DFT results

We ran r2SCAN with HSE06 band edges on a V(O) center in monoclinic lanthanum pyrosilicate (La2Si2O7) (C2/m, monoclinic) (2c position, (x, y, z) = (0, 0, 0.5), growth chemical potentials minimizing the defect's E_form) (remark: further charges may be stable) and found that its energy of defect formation with the Fermi level at the gap centre is -0.67 eV.